{"formula": "FeTaO4", "sg": "No. 109", "xc": "r2SCAN+U", "enthalpy of formation [eV per atom]": -2.57}
{"formula": "Sm7Mn9O28", "sg": "No. 6", "case": "temperature: 300", "xc": "r2SCAN+U", "remark": "without scattering by spins", "lattice thermal conductivity along the most conductive direction at room temperature (BTE, r2SCAN+U) [W/(m K)]": 2.03, "average lattice thermal conductivity of the isotopically pure crystal at room temperature (BTE, r2SCAN+U) [W/(m K)]": 1.86, "r2SCAN+U phonon thermal conductivity in the a direction at room temperature from Boltzmann transport theory [W/(m K)]": 1.92, "κ_lat,b (300 K, BTE, r²SCAN+U) [W/(m K)]": 1.81, "c-axis lattice thermal conductivity at room temperature from the Boltzmann transport equation with r2SCAN+U [W/(m K)]": 1.82}
{"formula": "SmScS3", "sg": "No. 62", "xc": "HSE06+D3", "calculated density [g/cm³]": 4.85, "energy relative to competing phases [meV/atom]": 21}
{"formula": "AlNbO3", "sg": "No. 31", "xc": "HSE06 hybrid DFT", "computed energy band gap [eV]": 1.76}
{"formula": "ScZrN2", "sg": "P63/mmc", "xc": "DFT (PBEsol)", "cell volume per atom [Å³/atom]": 11.4}
{"formula": "Cd2PI", "sg": "No. 92", "xc": "HSE06 hybrid DFT", "computed energy band gap [eV]": 2.13}
{"formula": "Ba3Ca5Mg2NiPt", "sg": "No. 44", "xc": "r2SCAN meta-GGA", "remark": "the magnetic order is undecided", "max. atomic moment [μ_B]": 0.16, "μ_0M [T]": 0.01, "abs((N_↑ − N_↓)/(N_↑ + N_↓)) at E_F [%]": 3}
{"formula": "ScGa2RhO6", "sg": "No. 8", "xc": "G0W0 with spin-orbit coupling", "computed energy band gap [eV]": 3.29}